When the reaction [C3H4F3S]* + Hf(NMe2)4 → NMe2* + [C3H4F3S]Hf(NMe2)3 (Hf(NMe2)4 = tetrakis(dimethylamido)hafnium) at a full inhibitor layer of CF3C2H4SH (bound by CF3C2H4SH + OH* → C3H4SF3* + H2O; 3.3 per nm²) on amorphous HfO₂ with 6.7 OH per 100 Å² of surface (1.19 nm² cell, gas at 10 Pa) is calculated with transition-state theory on optB88-vdW//r²SCAN+rVV10 (remark: not checked against measurements; from a constrained structure, not a true saddle; one patch of a glass that a learned potential made; with estimated vibrations), the log10 of the rate constant of the reaction from the adsorbed state in s⁻¹ (250 °C) is -10.1.
When the reaction C5H13O3Si* + H2 → C5H14O3Si + H* at a full inhibitor layer of trimethoxy(propyl)silane (bound by Si(nPr)(OMe)3 + H* → SiC5H13O2* + CH4O; 1.8 per nm²) on TiN(111) covered by a complete O layer continuing the N sublattice, with H on one third of the O atoms (1.62 nm² cell, gas at 10 Pa) is calculated with transition-state theory on rev-vdW-DF2//r²SCAN+rVV10 (remark: r2SCAN+rVV10 missed its lab check on layers' densities and losses), the Arrhenius activation energy of the reaction from the adsorbed state (250 °C) is 2.50 eV, the log10 of the rate constant of the reaction from the adsorbed state in s⁻¹ (250 °C) is -13.5, the log10 of the reverse rate constant in s⁻¹ (250 °C) is 1.1, the Arrhenius activation energy of desorption of the gaseous product (250 °C) is 1.05 eV, the log10 of the rate constant of desorption of the gaseous product in s⁻¹ (250 °C) is 9.4 and the log10 of the reaction probability per collision (250 °C) is -26.3.
When the reaction Ru(tmm)(CO)3 → Ru(tmm)(CO)2* + CO* (Ru(tmm)(CO)3 = tricarbonyl(trimethylenemethane)ruthenium) at a full inhibitor layer of benzenethiol (bound by PhSH → C6H5S* + ½ H2; 1.9 per nm²), less one molecule per cell, on clean Ru(0001) (1.57 nm² cell, gas at 10 Pa) is calculated with transition-state theory on rev-vdW-DF2//r²SCAN+rVV10 (remark: not checked against measurements; an unconfirmed saddle; the inhibitors move aside, over an unknown barrier; with estimated vibrations), the Arrhenius activation energy of the reaction from the adsorbed state (250 °C) is 0.07 eV, the log10 of the rate constant of the reaction from the adsorbed state in s⁻¹ (250 °C) is 12.4, the log10 of the reverse rate constant in s⁻¹ (250 °C) is 10.3 and the log10 of the forward rate per site in s⁻¹, ignoring the reverse reaction (250 °C) is 4.2.
When the reaction MoCl5 → MoCl4* + Cl* (opening one of the surface's Si-O bonds) on α-cristobalite SiO2(101) with 4.9 OCH3 per nm² (1.63 nm² cell, gas at 10 Pa) is calculated with transition-state theory on r²SCAN+rVV10 (remark: this method missed its lab check on sticking probabilities; a lower path may exist; the product can fall back, so it assumes a further step that takes 1 s; with estimated vibrations), the log10 of the net rate per site in s⁻¹, ignoring competing reactions (150 °C) is -28.6, the log10 of the net rate per site in s⁻¹, ignoring competing reactions (250 °C) is -25.2, the log10 of the net rate per site in s⁻¹, ignoring competing reactions (350 °C) is -23.6 and the log10 of the net rate per site in s⁻¹, ignoring competing reactions (450 °C) is -22.4.
We ran rev-vdW-DF2//r²SCAN+rVV10 on triethylaluminium adsorbed on a full inhibitor layer of butanethiol (bound by BuSH → C4H9S* + ½ H2; 6.1 per nm²), less one molecule per cell, on bare Cu(111) (1.48 nm² cell) (remark: not checked against measurements) and found that its molecular adsorption energy (negative if bound) is -0.60 eV.
We ran optB88-vdW//r²SCAN+rVV10 on the reaction HfCl4 → HfCl3* + Cl* at a full inhibitor layer of phenylphosphonic acid (bound by PhPO3H2 → PC6H6O3* + ½ H2; 2.0 per nm²) on bare W(110) (1.48 nm² cell) (remark: not checked against measurements) and found that its transition-state energy (relative to the separated reactants) is -0.56 eV, its activation barrier (from the adsorbed state) is 0.77 eV, its shift of the transition-state energy by the inhibitor (inhibited less uninhibited surface, each at its best site) is 1.88 eV and its reaction energy (from the separated reactants to the adsorbed products) is -1.03 eV.